DFT results

compound  space group  case  theory  remark  phonon mean free path (MFP) at which cumulative κ reaches 50% of the total [nm]
GaInZnO4  R3m, #160  Hf atom occupying an In lattice site, ordered model, charge +1, no free-carrier scattering, 1e20 defects/cm³, 300 K, relaxation-time approximation  HSE06 (partly with r²SCAN force constants) + T-matrix and Boltzmann transport  the same calculation in r2SCAN missed its lab check on dopants that give free carriers; the defect's scattering is probably a little low; the real, disordered material conducts heat much less well  170